First-principles data

Calculations on Y₂AsS (space group R-3m) with GGA-PBEsol yield a ratio of the resistivity along the least conductive direction to that along the most conductive of 1.17, a ρph(300 K) along the most conductive axis of 15.73 micro-ohm cm and a resistivity of a square wire of width 8 nm at room temperature of 37.6 micro-ohm cm.
Calculations on KHg2-type SrAl₂ with GGA-PBEsol yield a ratio of the resistivity along the least conductive direction to that along the most conductive of 2.35, a ρph(300 K) along the most conductive axis of 19.18 micro-ohm cm, a resistivity of a square wire of width 8 nm at room temperature of 43.8 micro-ohm cm, a Drude transport lifetime τtr at room temperature of 23.7 fs, a plasma frequency (PBEsol) of 2.71 eV and a phonon-limited electrical resistivity at 77 K from the Ziman formula of 3.76 micro-ohm cm.
With GGA-PBEsol, we obtain for SrGe2 (space group P-3m1) a ratio of the resistivity along the least conductive direction to that along the most conductive of 2.75, a ρph(300 K) along the most conductive axis of 37.13 micro-ohm cm, a resistivity of a square wire of width 8 nm at room temperature of 96.2 micro-ohm cm, a Drude transport lifetime τtr at room temperature of 22.6 fs, a plasma frequency (PBEsol) of 2.14 eV and a phonon-limited electrical resistivity at 77 K from the Ziman formula of 8.40 micro-ohm cm.
With GGA-PBEsol, we obtain for AlB2-type tantalum diboride (space group P6/mmm) a ratio of the resistivity along the least conductive direction to that along the most conductive of 1.02, a ρph(300 K) along the most conductive axis of 9.45 micro-ohm cm and a resistivity of a square wire of width 8 nm at room temperature of 16.3 micro-ohm cm.
Calculations on ZrCuSiP (space group P4/nmm) with GGA-PBEsol yield a ratio of the resistivity along the least conductive direction to that along the most conductive of 2.54, a ρph(300 K) along the most conductive axis of 12.70 micro-ohm cm, a resistivity of a square wire of width 8 nm at room temperature of 51.2 micro-ohm cm, a Drude transport lifetime τtr at room temperature of 31.2 fs, a plasma frequency (PBEsol) of 3.14 eV and a phonon-limited electrical resistivity at 77 K from the Ziman formula of 1.22 micro-ohm cm.
With GGA-PBEsol, we obtain for YNiAl₄Ge₂ (space group R-3m) a ratio of the resistivity along the least conductive direction to that along the most conductive of 1.92, a ρph(300 K) along the most conductive axis of 13.03 micro-ohm cm, a resistivity of a square wire of width 8 nm at room temperature of 35.0 micro-ohm cm, a Drude transport lifetime τtr at room temperature of 24.9 fs, a plasma frequency (PBEsol) of 3.56 eV and a phonon-limited electrical resistivity at 77 K from the Ziman formula of 1.63 micro-ohm cm.
With GGA-PBEsol, we obtain for ScNbC₂ (space group R-3m) a ratio of the resistivity along the least conductive direction to that along the most conductive of 1.01, a ρph(300 K) along the most conductive axis of 20.30 micro-ohm cm and a resistivity of a square wire of width 8 nm at room temperature of 53.6 micro-ohm cm.
With GGA-PBEsol, we obtain for Y₃SnC (space group Pm-3m) a ratio of the resistivity along the least conductive direction to that along the most conductive of 1.00, a ρph(300 K) along the most conductive axis of 28.51 micro-ohm cm, a resistivity of a square wire of width 8 nm at room temperature of 61.9 micro-ohm cm, a Drude transport lifetime τtr at room temperature of 17.7 fs, a plasma frequency (PBEsol) of 3.12 eV and a phonon-limited electrical resistivity at 77 K from the Ziman formula of 4.16 micro-ohm cm.
Calculations on anti-CdI2-type dititanium oxide with GGA-PBEsol yield a ratio of the resistivity along the least conductive direction to that along the most conductive of 2.38, a ρph(300 K) along the most conductive axis of 14.02 micro-ohm cm and a resistivity of a square wire of width 8 nm at room temperature of 25.0 micro-ohm cm.
Calculations on Th₄PdZn (space group I422) with GGA-PBEsol yield a ratio of the resistivity along the least conductive direction to that along the most conductive of 1.51, a ρph(300 K) along the most conductive axis of 54.07 micro-ohm cm, a resistivity of a square wire of width 8 nm at room temperature of 64.1 micro-ohm cm, a Drude transport lifetime τtr at room temperature of 5.3 fs, a plasma frequency (PBEsol) of 3.64 eV and a phonon-limited electrical resistivity at 77 K from the Ziman formula of 15.50 micro-ohm cm.
With GGA-PBEsol, we obtain for NaBa₂O (space group Cmme) a ratio of the resistivity along the least conductive direction to that along the most conductive of 1.62, a ρph(300 K) along the most conductive axis of 24.17 micro-ohm cm and a resistivity of a square wire of width 8 nm at room temperature of 45.9 micro-ohm cm.
With GGA-PBEsol, we obtain for Pd5CdP (space group P4/mmm) a ratio of the resistivity along the least conductive direction to that along the most conductive of 1.19, a ρph(300 K) along the most conductive axis of 9.59 micro-ohm cm and a resistivity of a square wire of width 8 nm at room temperature of 21.2 micro-ohm cm.
Calculations on NaScCu₂P₂ (space group P-3m1) with GGA-PBEsol yield a ratio of the resistivity along the least conductive direction to that along the most conductive of 3.12, a ρph(300 K) along the most conductive axis of 22.17 micro-ohm cm, a resistivity of a square wire of width 8 nm at room temperature of 51.7 micro-ohm cm, a Drude transport lifetime τtr at room temperature of 23.7 fs, a plasma frequency (PBEsol) of 2.68 eV and a phonon-limited electrical resistivity at 77 K from the Ziman formula of 3.65 micro-ohm cm.
With GGA-PBEsol, we obtain for MgAl2Si2 (space group P-3m1) a ratio of the resistivity along the least conductive direction to that along the most conductive of 1.06, a ρph(300 K) along the most conductive axis of 45.22 micro-ohm cm, a resistivity of a square wire of width 8 nm at room temperature of 82.1 micro-ohm cm, a Drude transport lifetime τtr at room temperature of 12.2 fs, a plasma frequency (PBEsol) of 2.95 eV and a phonon-limited electrical resistivity at 77 K from the Ziman formula of 7.26 micro-ohm cm.
With GGA-PBEsol, we obtain for NaCl-type scandium antimonide a ratio of the resistivity along the least conductive direction to that along the most conductive of 1.00, a ρph(300 K) along the most conductive axis of 15.21 micro-ohm cm and a resistivity of a square wire of width 8 nm at room temperature of 47.0 micro-ohm cm.
With GGA-PBEsol, we obtain for LuOs₂Si₂ (space group I4/mmm) a ratio of the resistivity along the least conductive direction to that along the most conductive of 1.25, a ρph(300 K) along the most conductive axis of 15.00 micro-ohm cm, a resistivity of a square wire of width 8 nm at room temperature of 23.7 micro-ohm cm, a Drude transport lifetime τtr at room temperature of 11.6 fs, a plasma frequency (PBEsol) of 4.94 eV and a phonon-limited electrical resistivity at 77 K from the Ziman formula of 3.01 micro-ohm cm.